Computed values

formula, symmetry, case, functional, remark, electron effective mass [electron masses], experiment
rock-salt strontium sulphide, Fm3̄m, -1.5% biaxial strain in the (001) plane, r2SCAN meta-GGA, doubtful, 0.41, -
zinc-blende CdTe, F-43m, -0.5% biaxial strain in the (001) plane, PBE+SOC, -, 0.05, unstrained CdTe (F-43m): electron mass 0.11 m_e (density-of-states)
tetragonal BeZnS₂, P4̄m2, -1.2% uniaxial strain along [001], SCAN, doubtful, 0.40, -
ZnSiN2, P3m1, -, DFT (PBEsol), -, 0.24, -
GaAlP2, P-4m2, +1% biaxial strain in the (001) plane, DFT (PBEsol), -, 0.29, -
hexagonal cadmium sulphide, P6₃mc, -, PBE+D3, -, 0.12, CdS (phase not stated): electron mass 0.2 m_e (isotropic)
B2AsSb, R3m, -3% uniaxial strain along [0001], DFT (PBEsol), -, 0.32, -
rhombohedral ordered Ga₀.₅In₀.₅N, R3m, -, r2SCAN meta-GGA, -, 0.08, -
BAlP2, P3m1, -, DFT-LDA, doubtful: the gap is so narrow that the bands may be inverted, 0.28, -
rhombohedral germanium monotelluride, -, +1% biaxial strain in the (0001) plane, r2SCAN meta-GGA, -, 0.21, -
trigonal AlBPSb, P3m1, at 6 GPa, r2SCAN meta-GGA, -, 0.27, -
ferroelectric sodium nitrite, -, +1% biaxial strain in the (010) plane, r2SCAN meta-GGA, -, 2.66, -
ScInN2, P-4m2, +0.5% biaxial strain in the (001) plane, optB88-vdW, -, 0.27, -
Al4As3Sb, P3m1, -, DFT-LDA, -, 0.13, -
tetragonal BPSe₄, I4̄, -, DFT (PBEsol), -, 0.84, -
zinc-blende boron antimonide, -, -, DFT-LDA, "doubtful: the k-points may have missed a band edge, or a crossing of bands", 0.35, -